Ir2Co3Si5 in C2/m by DFT-r2SCAN => volume 11.9 Å³/atom